DFT results

At the LAK on r2SCAN geometries level, the 12 Zn atoms in a-InGaZnO (In:Ga:Zn = 1:4:1) (defect-free, quenched sample 8) (remark: such values missed their lab check; a learned potential made the glass) shows a mean abs(C_Q) of Zn-67 over all sites of 24.9 MHz, a mean absolute value of C_Q (e²qQ/h) for ⁶⁷Zn in the 8 ZnO4 polyhedra of 23.8 MHz and a mean absolute value of C_Q (e²qQ/h) for ⁶⁷Zn in the 4 ZnO5 polyhedra of 27.0 MHz.

At the LAK on r2SCAN geometries level, the amorphous oxide of In and Zn in the atomic ratio 1:1 (defect-free) (remark: such values missed their lab check; a learned potential made the glass) shows a maximum mean magnitude of the ⁶⁷Zn nuclear quadrupole coupling constant C_Q over 7 quenched samples of 23.0 MHz and a 1σ scatter of the mean quadrupole coupling constant magnitude C_Q of ⁶⁷Zn over 7 quenched samples of 1.4 MHz.

According to LAK on r2SCAN geometries, the 36 Zn atoms in amorphous oxide of Ga and Zn in the atomic ratio 1:1 (defect-free, quenched sample 5) (remark: such values missed their lab check; a learned potential made the glass) has a mean abs(C_Q) of Zn-67 over all sites of 23.9 MHz, a mean absolute value of C_Q (e²qQ/h) for ⁶⁷Zn in the 3 ZnO3 polyhedra of 48.2 MHz, a mean absolute value of C_Q (e²qQ/h) for ⁶⁷Zn in the 26 ZnO4 polyhedra of 21.4 MHz and a mean absolute value of C_Q (e²qQ/h) for ⁶⁷Zn in the 6 ZnO5 polyhedra of 21.8 MHz.

At the r2SCAN with semicore states level, the 42 Zn atoms in a-InGaZnO (In:Ga:Zn = 1:3:6) (defect-free, quenched sample 8) (remark: such values missed their lab check; a learned potential made the glass) shows a mean abs(C_Q) of Zn-67 over all sites of 24.6 MHz, a mean absolute value of C_Q (e²qQ/h) for ⁶⁷Zn in the 3 ZnO3 polyhedra of 55.8 MHz, a mean absolute value of C_Q (e²qQ/h) for ⁶⁷Zn in the 36 ZnO4 polyhedra of 22.2 MHz and a mean absolute value of C_Q (e²qQ/h) for ⁶⁷Zn in the 3 ZnO5 polyhedra of 21.7 MHz.

According to LAK on r2SCAN geometries, the amorphous oxide of In and Zn in the atomic ratio 1:3 (defect-free) (remark: such values missed their lab check; a learned potential made the glass) has a maximum mean magnitude of the ⁶⁷Zn nuclear quadrupole coupling constant C_Q over 7 quenched samples of 21.8 MHz and a 1σ scatter of the mean quadrupole coupling constant magnitude C_Q of ⁶⁷Zn over 7 quenched samples of 0.9 MHz.